Compound & Symmetry & System & Functional & Remark & Result \\
\hline
HfSi2 & Cmcm & C49 structure, axes c < a < b, in shear on (100) along [001], other stresses relaxed & r²SCAN & past the first instability in r2SCAN & minimum Si–Si distance at maximum stress among atoms that are neighbors in the unstrained crystal 2.38 angstrom; length of the longest original Si–Si bond at the stress maximum 3.04 angstrom; minimum Hf–Si distance at maximum stress among atoms that are neighbors in the unstrained crystal 2.54 angstrom; largest separation of initially neighbouring hafnium and silicon atoms at the highest stress reached 3.14 angstrom \\
titanium silicide (TiSi2) & P6222 & C40 phase, under uniaxial tensile stress along [0001] & r²SCAN & past the first instability in r2SCAN & minimum Si–Si distance at maximum stress among atoms that are neighbors in the unstrained crystal 2.61 angstrom; length of the longest original Si–Si bond at the stress maximum 2.93 angstrom; minimum Ti–Si distance at maximum stress among atoms that are neighbors in the unstrained crystal 2.66 angstrom; largest separation of initially neighbouring titanium and silicon atoms at the highest stress reached 2.95 angstrom \\